Calculations on SnSiP2 (I-42d) with r2SCAN meta-GGA yield a formation energy of 0.1 eV/atom.

With HSE06 hybrid DFT, we obtain for TaIrGe (P-62m) (remark: doubtful: it includes the strain energy of another functional's geometry) a formation energy of -0.5 eV/atom.